Computed values

With HSE, we obtain for a Cd-on-Al substitution (site 1 of 2) in triclinic Ti2Ru5Al3 intermetallic [P-1, No. 2] (1 in every 9 substituted) a density of states within about 0.4 eV of the Fermi level of 0.400 states/eV per atom.

Calculations on neutral Ir on the Pd site in trigonal IrRhPd intermetallic [P-3m1, No. 164] (54-atom host supercell) with GGA-PBEsol yield a density of states within about 0.4 eV of the Fermi level of 1.230 states/eV per atom.

Calculations on neutral Ni on the B site in hexagonal Ni6Pt2LaCaB2 [P6/mmm, No. 191] (36-atom host supercell) with GGA-PBEsol (remark: doubtful: the average over energy may be far from the value at the Fermi level itself, and can even change the other way) yield a density of states within about 0.4 eV of the Fermi level of 0.693 states/eV per atom.

Calculations on a Sn-on-Al substitution (next to 4 Al and 8 Pt) in monoclinic Pt4CuAl3 intermetallic [C2/m, No. 12] (1 in every 12 substituted) with HSE yield a density of states within about 0.4 eV of the Fermi level of 0.206 states/eV per atom.

Calculations on tetragonal Sr2CaZn3Sn4 intermetallic [P-4m2, No. 115] with GGA-PBEsol yield a density of states within about 0.4 eV of the Fermi level of 0.297 states/eV per atom.

With DFT-LDA, we obtain for a neutral Ca vacancy in rhombohedral CaCuZnAl intermetallic [R3m, No. 160] (32-atom host supercell) a density of states within about 0.4 eV of the Fermi level of 0.401 states/eV per atom.

Calculations on a S-on-O substitution in orthorhombic CaCu3O4 (calcium copper oxide) [Cmmm, No. 65] (25% S doping) with GGA-PBEsol yield a density of states within about 0.4 eV of the Fermi level of 0.299 states/eV per atom, a net spin moment of the cell of 0.000 μB and a largest spin moment on one atom of 0.000 μB.

Calculations on a neutral Pd-on-Bi antisite in Pd9ZnBi2 [P4/mmm] (24-atom cell) with r2SCAN+SOC yield a density of states within about 0.4 eV of the Fermi level of 0.744 states/eV per atom.